SevenNet-0 (machine-learned potential) predicts that MgLaPd2 in R-3m has a VRH shear modulus G of 23.58 GPa, a modulus of elasticity (Hill average) of 64.10 GPa, an elastic stiffness constant C11 of 116.2 GPa, an elastic stiffness constant C12 of 62.04 GPa, an elastic stiffness constant C13 of 62.16 GPa and an elastic stiffness constant C33 of 86.02 GPa.

SevenNet-l3i5 (machine-learned potential) gives Zr8C2SO in C2/m a VRH shear modulus G of 48.96 GPa, a modulus of elasticity (Hill average) of 129.9 GPa, a maximum zone-centre phonon frequency ω_max of the modelled cell of 625.3 1/cm, an E_mix (ref. Zr4CO and Zr4CS, both P2/m) of 37.22 meV per atom, a Poisson's ratio (Hill) of 0.327 and a polycrystalline longitudinal elastic wave velocity vl of 5.535 km/s.

DFT (LDA) predicts that Cd2HgO3 in Imm2 has a VRH shear modulus G of 7.99 GPa, a modulus of elasticity (Hill average) of 23.42 GPa, a Poisson's ratio (Hill) of 0.465, a polycrystalline longitudinal elastic wave velocity vl of 3.887 km/s, a transverse sound velocity vt of the polycrystalline aggregate of 0.996 km/s and a Debye characteristic temperature from elastic data of 133.6 K.

DFT-PBEsol predicts that Sr2ZnPBi in Cmc21 has a VRH shear modulus G of 24.17 GPa, a modulus of elasticity (Hill average) of 60.50 GPa and a Poisson's ratio (Hill) of 0.252.